HSE06 on r2SCAN geometries run on amorphous indium gallium oxide with an atomic In:Ga ratio of 2:1, In atom (bonded to 6 O; 3.78 Å from the defect) at interstitial H (charge -1; as a hydroxyl; nearest metals Ga at 2.5 Å, In at 2.6 Å, In at 2.7 Å, Ga at 2.8 Å and In at 3.5 Å) (remark: such values missed their lab check, which had only other elements; a learned potential made the glass; it may ionize in a larger cell; metals trap two of the electrons, and in HSE06 such forms are almost never as stable as charge +1) finished: C_Q(¹¹⁵In) = -168 MHz
r2SCAN run on initially clean a-InGaZnO4 carrying 6.0 HCl per square nanometre, recoil ejection of ZnCl from the surface, kick along the outward normal to the group ZnCl as a whole, which has 1 Zn-O and 2 Zn-Cl bonds to the surface and whose Zn lies 1.76 Å below the highest atom, 1.16 nm² cell at 0 K (remark: a learned potential made the glass) finished: average QTAIM charge of the O atoms directly bonded to it before the impulse = -1.26 e
rev-vdW-DF2//r2SCAN+rVV10 run on Ge(100)(2×1)-H (one H atop each dimer atom) with 0.8 Br per nm² substituted for H, reaction H(surface) + 1/2 Br2(g) → Br(surface) + 1/2 H2(g), 1.28 nm² cell (remark: r2SCAN+rVV10 missed its lab check on metals) finished: coverage-averaged reaction energy, 0 → this coverage = -1.37 eV
r2SCAN+rVV10//rev-vdW-DF2 run on the reaction Co(tmeda)Cl2(g) + SiH4(g) → Co(s) + CH3N(CH3)CHCHN(CH3)CH3(g) + SiCl2(g) + 3 H2(g), tmeda: tetramethylethylenediamine (remark: this method missed its lab check, putting depositions too far uphill) finished: ΔE_elec of reaction = 2.77 eV, Gibbs reaction energy at 200 °C, all gases at 1 bar each = 0.42 eV, Gibbs reaction energy at 300 °C, all gases at 1 bar each = 0.01 eV, Gibbs reaction energy at 400 °C, all gases at 1 bar each = -0.40 eV
DD-PBE0 on HSE06 geometries run on baddeleyite (ZrO2), nearest-neighbor Ti(Zr)–V(O) pair, charge 0, spin 1, on the O site with 3 Zr at a mean 2.09 Å, about C1 symmetry, nucleus: Zr with 6 O at 2.04 to 2.16 Å, 4.14 Å from the atom with the most spin (remark: hardly checked against measurements for such a metal; the isotropic part lacks core polarization) finished: axial hyperfine parameter b of ⁹¹Zr (defined by A∥ = a + 2b) = -3.85 MHz
r2SCAN run on amorphous indium gallium oxide with an atomic In:Ga ratio of 3:1, O atom (bonded to 3 In and 1 Ga; 3.66 Å from the defect) at an O vacancy (charge +2; the missing O was bonded to 2 In and 2 Ga; nearest metals Ga at 2.0 Å, Ga at 2.1 Å, In at 2.6 Å, In at 2.7 Å and In at 3.6 Å) (remark: such values missed their lab check; a learned potential made the glass) finished: ¹⁷O quadrupole coupling C_Q (eQV_zz/h) = -1.56 MHz, asymmetry parameter η of the electric field gradient tensor = 0.81
HISS run on Si₂Ge≡Si• defect at the SiO2/Si0.75Ge0.25(110) interface, Si0.75Ge0.25 pseudomorphic to Si, 0.8 Å into the Si0.75Ge0.25 from interface 2, total charge +1, reaction: Si-H + H in a bond of the channel → bare Si + H2 (remark: one path at one site in one model; an end point may not be fully relaxed; the reactants have a lower arrangement; the same calculation in HSE06 missed its lab check) finished: initial state (IS) energy with the zero set at the noninteracting neutral dangling bond, gas-phase H2 and Si0.75Ge0.25 valence-band-edge hole = -0.10 eV
HSE06 ΔSCF on r2SCAN+rVV10 geometries run on fluorinated bixbyite Y2O3(111) slab with 3.1 bridge-site F atoms per nm² of surface, C atom (in C5HF6O2; bonded to 3 F and C; C-F 1.33 to 1.38 Å, C-C 1.53 Å) of reacted hexafluoroacetylacetone (enol) (split into C5HF6O2 (on Y) and H (on O)), coverage 0.52 per nm² (remark: its lab check passed, but had no case like this; other products may be lower; less sure, as electrons probably drifted into a level that the hole pulls down) finished: C 1s BE (vs. E_vac of the adsorbate-free surface, one-point calibration to experiment) = 298.04 eV
RPBE on rescaled r2SCAN geometries run on TaN (tantalum nitride) [P-62m], one S atom captured by the Ta monovacancy, the lowest of the inequivalent Ta sites, S next to 1 Ta and 3 N, including the vacancy's formation, S taken from H2S with release of H2, removed Ta referred to the pure element (remark: not checked against measurements) finished: heat of solution without zero-point correction = 5.35 eV, solution energy including r2SCAN zero-point energy = 5.27 eV
LAK on r2SCAN geometries run on amorphous gallium zinc oxide with an atomic Ga:Zn ratio of 1:2, Zn atom (bonded to 4 O at 1.93 to 2.05 Å), defect-free, quenched sample 3 (remark: such values missed their lab check; a learned potential made the glass) finished: ⁶⁷Zn quadrupolar coupling constant C_Q = 40.6 MHz
one-shot HSE06 on r2SCAN+rVV10 orbitals and geometries run on freestanding HfO2 membrane with (201) faces and 8 cation layers, derived from the antipolar orthorhombic Pbca polymorph, indexed on a 10.0 × 5.2 × 5.0 Å cell, with 3 H2O taken up on each face per 74 Å² cell (remark: this method missed its lab check; sensitive to the arrangement of H; the k-mesh can miss a band edge) finished: bulk-based ionization potential (IP) of the surface with higher E_vac = 8.14 eV, bulk-based ionization potential (IP) of the surface with lower E_vac = 7.77 eV
r2SCAN+rVV10//rev-vdW-DF2 run on reaction Al(CH3CH(CH2)CH3)(iPr-amd)* → Al(CH3CH(CH2)CH3)* + iPr-amd* on Al-terminated Ni2Al3(10-11), iPr-amd: N,N'-diisopropylacetamidinate (remark: this method puts whole depositions too far uphill) finished: ΔE_rxn (species adsorbed separately) = -0.13 eV
HSE06-D3(BJ)//r2SCAN+rVV10 run on clean (110) surface of AlSb, neutral C atom on Sb's site, 1.61 nm² cell (remark: r2SCAN+rVV10 missed its lab check; its electronic state is in doubt) finished: E_seg (layer 6 → top layer), negative if favorable = -0.19 eV, E_seg(6→2), negative = favourable = -0.44 eV, E(layer 3) − E(layer 6) = 0.03 eV, E_seg(6→4), negative = favourable = -0.08 eV
PW6B95-D3(BJ) on a saddle from the learned potential OrbMol-v2 run on gas-phase oxidative addition WCp2 + N2H4 → W(NH2)2Cp2 (remark: not checked against measurements; DFT didn't confirm this saddle; strong spin-orbit coupling is left out) finished: electronic energy change from the separated reactants to the transition structure on the singlet potential energy surface = 147.5 kJ/mol, transition-state electronic energy relative to the separated reactants, triplet path = 170.5 kJ/mol
CCSD(T)//ωB97X-D3(BJ) run on reaction of W(OH)F5 with H2O to form W(OH)2F4 and HF in the gas phase (remark: the same calculation in ωB97M-V missed its lab check on transition metals' reaction enthalpies) finished: enthalpy change of the reaction at 298 K = 16.1 kJ/mol
transition-state theory on RPBE//r2SCAN+rVV10 run on Si0.5Ge0.5(100) surface with OH on the Si atom and H on the Ge atom of every dimer, on alternating sides of the dimer row, etch step (*Ge)2(*GeH)Si(OH) + H2O(g) + H2O(g) → (*Ge)2Si(OH)2 + *GeH2 + H2O(g) (H2O breaking the Si-Ge dimer bond, with a second H2O as the proton's relay), at the Si that starts bonded to O at 1.66, Ge at 2.39, Ge at 2.39 and Ge at 2.46 Å, whose 2.46 Å bond breaks, 1.22 nm² cell (remark: r2SCAN+rVV10 missed its lab check on barriers; a higher saddle may lie on the way; one random arrangement of the alloy) finished: log₁₀[k(25 °C)/s⁻¹] for reaction from the adsorbed complex = -11.2, log₁₀[k(250 °C)/s⁻¹] for reaction from the adsorbed complex = -1.9, log₁₀[k(600 °C)/s⁻¹] for reaction from the adsorbed complex = 3.0
RPBE ΔSCF on r2SCAN+rVV10 geometries run on uncovered (111) face of CoSi2 with a terminal silicon–cobalt–silicon trilayer, In atom (in CH3In; bonded to C, and to 3 Si and 3 Co of the surface) of reacted InMe3 (split into CH3In (on Co and Si), CH3 (on Co and Si) and CH3 (on Si)), coverage 0.91 per nm² (remark: its lab check passed, but had no case like this; its calibration, in a metal, may not carry over; other products may be lower) finished: binding energy of the In 3d5/2 photoemission line (zero at the Fermi level, calibrated using one measured line) = 443.95 eV
r2SCAN run on Zn substituting for Al at the coincidence interface of Al-terminated θ-CuAl2(001) with TiN(001), one solute atom per 0.72 nm², matched at 1:4 surface cells, rotated by 0°, TiN strained by 0.3% and 0.3% (remark: not checked against measurements; an idealized interface, with no sites tried inside the TiN) finished: free-surface segregation energy from a substitutional site in bulk CuAl2 (negative if bound), solute on the CuAl2 fracture surface = -0.26 eV
transition-state theory on RPBE run on a single Co adatom at a close-packed step of Ni(100) (remark: the same calculation in r2SCAN+rVV10 missed its lab check on barriers) finished: hopping rate per path for step descent at 25 °C = 5.9e-05 s⁻¹, hopping rate per path for step descent at 100 °C = 0.14 s⁻¹, hopping rate per path for step descent at 250 °C = 1000 s⁻¹, hopping rate per path for step descent at 400 °C = 140000 s⁻¹
HSE06 run on cubic CdTe, S(Te) center, with the pure elements as reservoirs (remark: not checked against measurements) finished: formation energy for E_F in the middle of the band gap = -0.24 eV, most stable charge state with the Fermi level at midgap = 0.00 e, formation energy (charge 0, Fermi level at VBM) = -0.24 eV
r2SCAN+rVV10 on rev-vdW-DF2 geometries run on pristine (111) facet of Ir, ordered monolayer of the phosphonic acid C6H7O3P (R-PO(OH)2 → RPO3H* + ½ H2, R = phenyl), 3.93 molecules per nm², 2 per cell (remark: not checked against measurements; a thicker slab probably binds a little more strongly) finished: average reaction energy per adsorbate (uncoated surface and gas as reference, negative = favourable) = -1.90 eV
HSE06 run on alpha-quartz SiO2 [P3_221], nearest-neighbor Sn(Si)–F(i) pair, in its lowest form at each charge (remark: not checked against measurements) finished: ΔV_rel (q = -1, E_F = E_V) = 40.2 Å3, defect relaxation volume in charge state -1 at E_F = E_CBM = 23.4 Å3, slope of defect formation energy vs. (001) biaxial tensile strain, charge state -1, Fermi level at VBM = -199 meV/%, strain derivative of the defect formation energy for uniaxial stress along [100] (tensile strain positive), charge state -1, E_F at the VBM, minimum over defect orientations = -133 meV/%, upper limit over orientations of the formation energy vs. tensile strain slope, uniaxial stress along [100], charge -1, Fermi energy at the valence band edge = -74 meV/%
HSE06 run on antiferrodistortive SrTiO3, Ir(Ti) center, charge 0, spin 1/2, about C1 symmetry, nucleus: O with 1 Ir at 1.96 Å, 1 Ti at 1.99 Å and 2 Sr at 2.67 Å, 1.96 Å from the atom with the most spin (remark: some of the distortion may be the host's own) finished: ¹⁷O A_iso = -5.63 MHz, anisotropic part b of the ¹⁷O hyperfine interaction (A∥ = a_iso + 2b) = -13.7 MHz, ¹⁷O quadrupolar coupling constant C_Q = -5.21 MHz, η_Q = 0.46, Voronoi atomic spin population ρ = 0.083 electrons, integrated s spin density inside the atomic PAW sphere = 0.001 electrons
r2SCAN+rVV10 run on H-terminated Si(111) (one H per surface Si atom), etch step (*Si)SiBr3 + HBr(g) → *SiH + SiBr4(g) (HBr breaking the last Si-Si back bond; once the site has reacted with 2 HBr), 1.15 nm² cell (remark: not checked against measurements) finished: E_ads of the reactant (negative if bound) = -0.21 eV
HSE06 run on zinc-blende AlAs [F-43m], nearest-neighbor O(As)–V(Al) pair, in its lowest form at each charge (remark: the spin is unsure; not checked against measurements) finished: P_min (q = 0), lowest principal value of the elastic dipole tensor P_ij (P > 0 for expansion) = -20.5 eV, intermediate principal elastic dipole component, charge 0 (sign convention: positive = expansive) = -20.5 eV, largest eigenvalue of the defect force-dipole tensor at charge 0 (positive when the defect expands the lattice) = -3.1 eV
DD-PBE0 on HSE06 geometries run on cubic diamond (C), Zr(C) center, charge -1, spin 1/2, about D2d symmetry, nucleus: C with 4 C at 1.51 to 1.54 Å, 5.07 Å from the atom with the most spin, mean of 8 alike finished: A_iso(¹³C) = 3.96 MHz, dipolar part of the ¹³C hyperfine interaction, (A∥ − A_iso)/2 = 0.04 MHz, Voronoi atomic spin population ρ = 0.001 electrons
ωB97M-V//ωB97X-D3(BJ) run on complex of MoClF4 with BCl2F formed when MoF5 and BCl3 exchange ligands in the gas phase, doublet (remark: not checked against measurements) finished: enthalpy minus the summed enthalpies of the isolated reactants, all at 298 K = -70.8 kJ/mol
r2SCAN+rVV10//rev-vdW-DF2 run on reaction Pt(CH3)3(Cp)* → Pt(CH3)3* + (Cp)* on Si-terminated PtSi(011) (axes b < a < c) precovered with 5.7 Cl per nm², 1.58 nm² cell (remark: the same calculation in rev-vdW-DF2 missed its lab check on clean surfaces' barriers; the surface itself rearranges; the layer rearranges into a higher form than its reference, and a lower one may exist; DFT didn't follow the whole path) finished: transition-state energy relative to the adsorbed reactant = 1.11 eV, apparent activation barrier, referenced to the gas-phase reactant = 0.63 eV
r2SCAN run on aluminum substituted for ruthenium at the coincidence-site-lattice (CSL) interface of RuAl(110) and Ti(0001), substituting on the most open Ru site, one antisite atom per 1.26 nm², matched at 10:18 surface cells, rotated by 5.3°, Ti strained by -2.2% and -4.2% (remark: not checked against measurements; an idealized interface, with no sites tried inside the Ti; a lower structure may exist; a lower, rearranged form isn't counted) finished: segregation energy relative to a substitutional site in bulk RuAl (negative = favorable segregation) = 0.59 eV
r2SCAN on HSE06 geometries run on theta-Al2O3, nearest-neighbor Hf(Al)–Si(Al) pair, charge -1, spin 1/2, on the Al site with 4 O at a mean 1.77 Å and the Al site with 6 O at a mean 1.93 Å, about Cs symmetry, nucleus: O with 3 Al at 1.78 to 1.82 Å, 3.31 Å from the atom with the most spin finished: ¹⁷O quadrupolar coupling constant C_Q = 3.30 MHz, Voronoi atomic spin population ρ = 0.085 electrons
r2SCAN+rVV10 run on NH2 on the clean zb-ZnS(110) surface, coverage 0.82 per nm², intact finished: length of the shortest adsorbate-to-surface N-Zn bond = 2.00 Å, length of the shortest N-H···S H-bond, measured from the adsorbate H atom to the acceptor = 2.57 Å, largest change in N-H bond length on adsorption = -0.008 Å
HSE06 on r2SCAN+rVV10 geometries run on free-standing (100) slab of nonpolar orthorhombic (Pbcn) Hf0.5Zr0.5O2 with 6 cation layers, indexed on a 4.9 × 5.7 × 5.2 Å cell, Hf and Zr in alternate planes, with 1 × (O replaced by NH) on each face per 30 Å² cell (remark: not checked against measurements; it may have no barrier to the lower form; sensitive to the arrangement of H; only metastable; the k-mesh can miss a band edge) finished: mean ionization potential (IP) of the top and bottom surfaces = 6.78 eV, mean electron affinity of the two faces = 1.89 eV, calculated band gap (counting any surface states) = 4.9 eV